compound; symmetry; case; method; mean transverse strain ε_trans [%]
1T-silicon ditelluride; -; ε_[11-20] = -1%, uniaxial; r²SCAN+D3(BJ); 0.366
Mg2ZrN2; P-3m1; ε_[0001] = -3%, uniaxial; r²SCAN; 0.265
C16 Zr2Ni; -; ε_[110] = +1.5%, uniaxial; r²SCAN; -0.700
ordered Sc0.5In0.5N; P3m1; ε_[1-100] = -3%, uniaxial; r²SCAN; 1.136
ordered Ga0.5Al0.5Sb; P3m1; ε_[0001] = +1%, uniaxial; HSE06; -0.167
Hf2WAl3; R-3m; ε_[0001] = -1.5%, uniaxial; r²SCAN; 0.401
SrCaLa4In2N2; I4/mmm; ε_[110] = +1.2%, uniaxial; r²SCAN; -0.293
AlB3N4; P-4m2; ε_[110] = +1.5%, uniaxial; r²SCAN; -0.344
Zr3S2Se4; R3; -1% uniaxial strain along [0001]; r²SCAN+D3(BJ); 0.058
IrCu8; I4/mmm; ε_[110] = -1.5%, uniaxial; r²SCAN; 0.671
Ba2TaSnO6; P4/mmm; +1.5% uniaxial strain along [110]; r²SCAN; -0.419
Be4CdTe5; I-4m2; +0.8% uniaxial strain along [001]; HSE06; -0.246
TiMo3S4Te4; P3m1; ε_[11-20] = +0.5%, uniaxial; r²SCAN+D3(BJ); -0.135
Sr4ZnIn; P4/mmm; ε_[001] = -1.2%, uniaxial; r²SCAN; 0.316
BaRh2Sn; R-3m; ε_[0001] = +0.75%, uniaxial; r²SCAN; -0.083
PbSnTe2; R3m; +2.4% uniaxial strain along [1-100]; HSE06; -0.762
Sc2O2Se; P-3m1; ε_[0001] = -2%, uniaxial; r²SCAN; 0.581
SrCu2O2; I4_1/amd; ε_[001] = -2%, uniaxial; r²SCAN; 1.075
β-cristobalite-type GeO2; I-42d; -1.2% uniaxial strain along [001]; HSE06; 0.394
CaLa2Ga3; P4/mmm; ε_[001] = +1.2%, uniaxial; r²SCAN; -0.481
V2MoO8; Cmm2; ε_[100] = -1%, uniaxial; r²SCAN; 0.523
Nb2C; P-3m1; -1.2% uniaxial strain along [0001]; r²SCAN; 0.259
Hf2SnS2Se4; P3m1; ε_[11-20] = +2%, uniaxial; r²SCAN+D3(BJ); -0.430
hexagonal yttria; P-3m1; ε_[1-100] = +2.25%, uniaxial; r²SCAN; -0.901
O3-LCO; -; ε_[1-100] = +1.2%, uniaxial; r²SCAN; -0.263
GeBi2Te4; R-3m; -1.5% uniaxial strain along [0001]; r²SCAN+rVV10; 0.339
Ca2Rh3Ni; R-3m; ε_[1-100] = -1%, uniaxial; r²SCAN; 0.330
ordered AgCl0.75Br0.25; I-42m; ε_[001] = +1.5%, uniaxial; r²SCAN; -0.758
boron phosphide; P-6m2; ε_[1-100] = -1%, uniaxial; r²SCAN+rVV10; 0.126
Au4Ag2ZnCd; I4/mmm; +1% uniaxial strain along [110]; r²SCAN; -0.459
TiNbNi2Zn2; P-3m1; +2% uniaxial strain along [1-100]; r²SCAN; -0.536
NaMgBN2; I-4m2; ε_[001] = -2.25%, uniaxial; r²SCAN; 0.797